Calculated properties

| formula | space group | method | remark | magnetic moment per atom [μ_B/atom] |
|---|---|---|---|---|
| Fe2BaNaO6 | Fm-3m, No. 225 | DFT (r2SCAN) | - | 0.78 |
| Pd3EuB | Pm-3m, No. 221 | DFT (r2SCAN) | - | 0.00 |
| IrLuB4 | Cmmm, No. 65 | DFT (r2SCAN) | - | 0.00 |
| Bi2CdMg2 | P-3m1, No. 164 | DFT (r2SCAN) | - | 0.00 |
| WAg2O4 | Fd-3m, No. 227 | DFT (PBEsol) | - | 0.00 |
| YLuH3 | Fd-3m, No. 227 | DFT (r2SCAN) | - | 0.00 |
| AlCdBTe4 | I-4, No. 82 | HSEsol | - | 0.00 |
| HfSiS | Pnma, No. 62 | DFT (r2SCAN) | - | 0.00 |
| NiBe | Pm-3m | r2SCAN+rVV10 | - | 0.00 |
| Mo2FeCaO8 | Immm, No. 71 | r2SCAN+U | the magnetic order is undecided | 0.33 |
| Mn2Ca2Si2C | C2/m, No. 12 | DFT (r2SCAN) | - | 0.00 |
| BeSiF6 | R-3 | hybrid DFT (HSE06) | - | 0.00 |
| ThAl2SrO6 | R32, No. 155 | DFT (r2SCAN) | - | 0.00 |
| Hg4CsCl5 | C2/m, No. 12 | r2SCAN+rVV10 | - | 0.00 |
| HgSr4O5 | C2, No. 5 | DFT (r2SCAN) | - | 0.00 |
| Cs3SbO4 | I-42m, No. 121 | r2SCAN+rVV10 | - | 0.00 |